Within r2SCAN, InAlN2 (indium aluminum nitride) [I-42d] is found to have a density of 5.54 g/cm³, an energy above competing phases of 35 meV/atom and a cohesive energy of 4.72 eV/atom.

Na2NiF6 [P321] was studied in r²SCAN+U, where its density equals 3.10 g/cm³ and its energy above competing phases equals -90 meV/atom.

Within r²SCAN+rVV10, MnSb2S4 [P2_1/m] is found to have a density of 4.41 g/cm³ and a cohesive energy of 3.51 eV/atom. As measured, MnSb2S4 (Pnma) has a density of 4.512 g/cm³ (single crystal, 295 K, X-ray density, single-crystal X-ray diffraction).

Ba3Sn2O5(OH)4 [C2/m] was studied in r2SCAN, where its density equals 6.10 g/cm³, its energy above competing phases equals 40 meV/atom and its cohesive energy equals 4.69 eV/atom.

Sr2CuFeO6 [Fm-3m] was studied in r2SCAN, where its density equals 5.80 g/cm³.

CaGa2P2 (calcium gallium phosphide) [P6_3/mmc] was studied in r2SCAN, where its density equals 3.83 g/cm³, its energy above competing phases equals -34 meV/atom and its cohesive energy equals 3.72 eV/atom. Measurements on it find a density of 3.853 g/cm³ (hexagonal, single crystal, 200 K, X-ray density).

CsPaSe3 (cesium protactinium selenide) [Pm-3m] was studied in r²SCAN+rVV10, where its density equals 6.02 g/cm³.

Within r2SCAN, NaCu3O2 (sodium copper oxide) [Ibam] is found to have a density of 5.35 g/cm³ and a cohesive energy of 3.85 eV/atom.

La3MnON4 [I4/mcm] was studied in PBE, where its density equals 6.86 g/cm³, its cohesive energy equals 6.03 eV/atom and its states at Fermi level equals 0.11 per eV per atom.

Li3P7 (trilithium heptaphosphide) [R3m] was studied in r2SCAN, where its density equals 1.88 g/cm³, its energy above competing phases equals 63 meV/atom and its cohesive energy equals 3.21 eV/atom.

Within r²SCAN+U+rVV10, Fe2PtCl8 (iron platinum chloride) [C2/m] is found to have a density of 3.39 g/cm³ and an energy above competing phases of 137 meV/atom.

Within r2SCAN, ZrNiSi (zirconium nickel silicide) [Pnma] is found to have a density of 6.63 g/cm³, an energy above competing phases of -36 meV/atom, a cohesive energy of 5.94 eV/atom and a states at Fermi level of 0.158 per eV per atom.

Within r2SCAN, Sc3Zr3N2S4 [R3m] is found to have a density of 4.98 g/cm³, a cohesive energy of 6.16 eV/atom and a states at Fermi level of 0.476 per eV per atom.

Within r²SCAN+D4, AsS3 [C2] is found to have a density of 2.69 g/cm³ and an energy above competing phases of 28 meV/atom.

Within r2SCAN, K3Cu3MnF12 [C2/c] is found to have a density of 3.80 g/cm³, an energy above competing phases of 20 meV/atom and a cohesive energy of 3.95 eV/atom.

Within r2SCAN, the Hf-W-Os compound HfW7Os2 [P4/mmm] is found to have a density of 19.18 g/cm³, a cohesive energy of 7.88 eV/atom and a states at Fermi level of 0.534 per eV per atom.

Within r2SCAN, NaMoSi2O6 [I4/m] is found to have a density of 3.37 g/cm³, an energy above competing phases of 39 meV/atom and a cohesive energy of 5.88 eV/atom.

K4MgTe3O12 [P1] was studied in r2SCAN, where its density equals 4.11 g/cm³, its energy above competing phases equals 33 meV/atom and its cohesive energy equals 3.89 eV/atom.

Within r2SCAN, TaCoGe (tantalum cobalt germanide) [Pnma] is found to have a density of 12.56 g/cm³, an energy above competing phases of -99 meV/atom, a cohesive energy of 5.88 eV/atom and a states at Fermi level of 0.22 per eV per atom.

Within r2SCAN, the Gd-Ir-Ag compound Gd6IrAg2 [P-62m] is found to have a density of 9.21 g/cm³, a cohesive energy of 4.46 eV/atom and a states at Fermi level of 0.82 per eV per atom.

SrRu2Si2 (strontium ruthenium silicide) [I4/mmm] (spin polarization neglected) was studied in r2SCAN, where its density equals 6.26 g/cm³, its cohesive energy equals 5.48 eV/atom and its states at Fermi level equals 0.36 per eV per atom.

Within vdW-DF3-opt2, Na2CuAlP2 (sodium copper aluminum phosphide) [Ibam] is found to have a density of 3.07 g/cm³ and an energy above competing phases of -11 meV/atom.

Ca2CoRuO6 (calcium cobalt ruthenium oxide) [C2/m] was studied in r²SCAN+U+rVV10, where its density equals 5.20 g/cm³ and its energy above competing phases equals 27 meV/atom.

Hf2WCoB4 (hafnium tungsten cobalt boride) [Immm] was studied in PBE, where its density equals 11.33 g/cm³, its cohesive energy equals 6.84 eV/atom and its states at Fermi level equals 0.41 per eV per atom.